According to r2SCAN meta-GGA, the (001) ε-iron monosilicide surface (6.6 Å thick film) (remark: doubtful) has a work function of 4.63 eV.

At the DFT-LDA level, the (11-20) AlCu surface (space group R-3m, No. 166) (6.9 Å thick film) shows a work function of 4.37 eV.